Computed values

Within r2SCAN+rVV10, the band of the C-H stretch of CH3 bonded to C (mixed with the antisymmetric C-H stretch of CH2 bonded to C and Zn; one mode per cell) at the reacting site after the step Hf-O-H* + ZnEt2 → Hf-O-ZnEt* + C2H6 (earlier: HfCl4 binds at O-H and loses Cl as HCl, then H2O replaces the grafted group's Cl with OH, releasing HCl (three times)) on α-cristobalite SiO2(101) slab bearing 4.9 single silanols (≡Si-OH) per square nanometer of surface (1.6 nm² cell) (remark: the product may have lower forms) is found to have a mean length of the stretching bonds of 1.095 Å, a Cartesian force constant between the bond's two atoms (along the bond) of 29.4 eV/Å² and a share of the named motion in the band of 60 %.